Crystal	Space group	Case	Theory	Direction-averaged hole mass m_h (harmonic mean) [m_e]
monoclinic TaSbO5	Pm	-1.6% equibiaxial strain in (100)	PBE	1.866